Simulation summary

Crystal	Space group	Case	Theory	Result
sudovikovite (platinum diselenide)	-	B_Pt defect, sublattice concentration 1/9	r2SCAN+rVV10	density of states within about 0.4 eV of the Fermi level 0.219 states/eV per atom
VIrRhCo	P2/m, No. 10	-	SevenNet-l3i5 (machine-learned potential)	volume 13 Å³ per atom